Simulation summary

formula	system	theory	remark	result
hydroxylated α-Al2O3(0001), with 15.3 bridging OH per nm²	surface Al atom (bonded to 6 O, and to Al of the adsorbate; 3.1 Å below the adsorbate-free surface's top heavy atom) beside the adsorbed product of the step O-H* + (O)2AlEt* → (O)3Al* + C2H6 (earlier: AlEt3 monomer binds at O-H and loses Et as C2H6, then the grafted group loses Et as C2H6 to another O-H), coverage 0.73 per nm²	r2SCAN ΔSCF on r2SCAN+rVV10 geometries	its lab check passed, but had no case like this; its calibration, in a metal, may not carry over; the product may have lower forms	Al 2p3/2 core-level binding energy (CLBE, from the surface's pre-adsorption vacuum level, aligned to one measured peak) 77.64 eV
bare (111)-oriented aluminum surface	surface Al atom (bonded to 9 Al, and to C of the adsorbate; 0.1 Å above the adsorbate-free surface's top heavy atom) beside the adsorbed product of the step CoCp(CO)2 → Co(C5H5)(CO)* + CO*, adsorbate coverage of 0.91 per nm²	r2SCAN ΔSCF on r2SCAN+rVV10 geometries	its lab check passed, but had no case like this; the product may have lower forms	Al 2p3/2 binding energy (referenced to the Fermi level, calibrated to one measured line) 72.92 eV; Al 2p3/2 core-level shift with respect to the substrate line 0.27 eV; Al 2p3/2 core-level shift excluding final-state screening, relative to the same line of the substrate 0.16 eV; core-hole screening contribution to the Al 2p3/2 BE shift relative to the substrate signal 0.11 eV
AlN(0001) with 3/4 ML of F (1 ML = one per top-layer Al atom)	surface Al atom (bonded to 3 N, and to C and Zn of the adsorbate; 1.7 Å below the adsorbate-free surface's top heavy atom; one of 2 alike) beside intact adsorbed ZnEt2, adsorbate coverage of 1.00 per nm²	r2SCAN ΔSCF on r2SCAN+rVV10 geometries	its lab check passed, but had no case like this; the slab has an unscreened polarization field; the slab's own field lowers the top's lines by roughly 0.55 eV against the substrate's; its calibration, in a metal, may not carry over; at best metastable, as a reacted form is lower; a bond of the surface opens	Al 2p3/2 core-level binding energy (CLBE, from the surface's pre-adsorption vacuum level, aligned to one measured peak) 80.18 eV